Calculated properties

HSE06 predicts that Sb on the Zn site in ZnInGaO$_{4}$ (R3m, rhombohedral) (ordered model, q = +2, S = 1/2) (remark: its small supercell probably lowers the symmetry) has a Sb self-force constant along the softest principal axis of 23.0 eV/Å², a middle eigenvalue of the on-site force-constant matrix of Sb of 27.6 eV/Å² and a largest eigenvalue of the on-site force-constant matrix of Sb of 27.7 eV/Å².